PBEsol+DMFT gives the (100) tetragonal SrCo2Sb2 surface (I4/mmm) (8.6 Å thin film) a long-time d-shell moment in the paramagnet (maximum over sites) of 1.154 μB, a largest instantaneous d-shell magnetic moment of 1.637 μB and a mass enhancement factor of 2.590.